Simulation summary

La2Rh2In(100) surface (P4/mbm), 3.8 Å thin film by DFT (r2SCAN) => mean density of states in a window of roughly ±0.2 eV centred on EF 0.685 states/eV per atom
Zr3B4(100) surface (Immm), 8.0 Å thin film by r2SCAN+rVV10 => mean density of states in a window of roughly ±0.2 eV centred on EF 0.442 states/eV per atom
BaPdSn(001) surface (P213), 10.6 Å thin film by DFT (PBEsol) => mean density of states in a window of roughly ±0.2 eV centred on EF 0.623 states/eV per atom
EuAgSeF(101) surface (P4/nmm), 11.1 Å thin film by DFT (PBEsol) => mean density of states in a window of roughly ±0.2 eV centred on EF 2.494 states/eV per atom, spin polarisation of the electronic states near the Fermi level 98.47 %, maximum local spin moment 6.721 Bohr magnetons
Co2CuAl3(110) surface (P4/mmm), 8.0 Å thin film by SOGGA => mean density of states in a window of roughly ±0.2 eV centred on EF 0.616 states/eV per atom
In2AlF6(010) surface (C2/m), 14.5 Å thin film by SG4 => mean density of states in a window of roughly ±0.2 eV centred on EF 0.058 states/eV per atom
CuAl2-type Ta2Ni by DFT (r2SCAN) => mean density of states in a window of roughly ±0.2 eV centred on EF 0.873 states/eV per atom
RuIr(11-20) surface (P-6m2), 4.1 Å thin film by HSE12s => mean density of states in a window of roughly ±0.2 eV centred on EF 1.004 states/eV per atom
Pt4AuCu (P4/mmm), (110) surface, 3.9 Å film by DFT (r2SCAN) => mean density of states in a window of roughly ±0.2 eV centred on EF 1.525 states/eV per atom
Pd8In(110) surface (I4/mmm), 5.9 Å thin film by BEEF-vdW => mean density of states in a window of roughly ±0.2 eV centred on EF 1.307 states/eV per atom
Heusler TaNi2Ga(110) surface, 10.4 Å thin film by r2SCAN+rVV10 => mean density of states in a window of roughly ±0.2 eV centred on EF 0.613 states/eV per atom
HfZr2N(100) surface (Cmc21), 8.0 Å thin film by DFT (PBEsol) => mean density of states in a window of roughly ±0.2 eV centred on EF 0.879 states/eV per atom
CaCuAl, (100) slab, ≈14-Å-thick layer with the outermost Cu substituted by Pt, indices in the ordered crystal's lattice basis by DFT (LDA) (remark: doubtful) => mean density of states in a window of roughly ±0.2 eV centred on EF 0.555 states/eV per atom
Y2ScAg(110) surface (P4/mmm), 7.4 Å thin film by r2SCAN+rVV10 => mean density of states in a window of roughly ±0.2 eV centred on EF 1.380 states/eV per atom
Nb6WRh (I4/mmm) by hybrid DFT (HSE06) => mean density of states in a window of roughly ±0.2 eV centred on EF 0.510 states/eV per atom
Heusler ScNi2Ga(110) surface, 10.5 Å thin film by hybrid DFT (HSE06) => mean density of states in a window of roughly ±0.2 eV centred on EF 0.495 states/eV per atom